Calculated properties

HSEsol predicts that InCuCa$_{2}$ in P4/mmm (remark: doubtful) has a mean magnitude of the group velocity on the Fermi surface of 4.791 10⁵ m/s. HSE06 predicts that Al$_{2}$ZrSr$_{2}$BaO$_{9}$ in P$\bar{3}$m1 (-1% biaxial strain in the (0001) plane) has a computed band-gap energy of 0.0 eV.